Calculated properties

- monoclinic HfO2, La substitutional on Hf neighboring a Zr substitutional on Hf, charge -1, atom: Zr with 7 O at 1.97 to 2.26 Å, part of the defect: r2SCAN ΔSCF (remark: such values missed their lab check, which had only other elements) ΔEB(Zr 3d) relative to Zr_Hf (q = 0) -0.35 eV, Zr 3d BE shift due to initial-state effects, relative to the Zr-on-Hf defect at q = 0 -0.36 eV, Zr 3d XPS shift due to final-state effects (referenced to zirconium substituting for hafnium in the 0 charge state) 0.01 eV
- amorphous ZrO2 on an amorphous Al2O3 substrate, Zr atom (bonded to 5 O at 2.03 to 2.14 Å; 2.1 Å from the defect's centre; 0.9 Å into the amorphous ZrO2 from the interface) at an O vacancy (charge 0; 1.9 Å into the amorphous ZrO2 from the interface) in a stack: HSE06 ΔSCF (remark: atoms' shifts narrowly missed their lab check; one small model of the interface) EB(Zr 3d, with defect) − EB(Zr 3d, same atom without defect) -1.24 eV